Simulation summary

Crystal & Symmetry & Case & Theory & DOS near EF (about ±0.4 eV) [states/eV per atom] \\
\hline
Zr7C2N5 & P-1 & neutral V_Zr (next to 6 N), 28-atom supercell & HSE06 & 0.186 \\
Pt3Cu5 & Cmmm & neutral V_Pt (next to 10 Cu and 2 Pt), 32-atom supercell & HSE06 & 0.345 \\
Sc3SiTe2 & C2/m & Sn substituting for Si, 1 in 6 & r²SCAN & 0.404 \\
Ta5Ti2C7 & R-3m & Si_C (site 1 of 4), x_Si = 14.3% & LDA & 0.374 \\